1. LaIr2Ga2 in P4/nmm, tetragonal: MS-PBEl average DOS within approximately ±0.2 eV of the Fermi level 0.444 states/eV per atom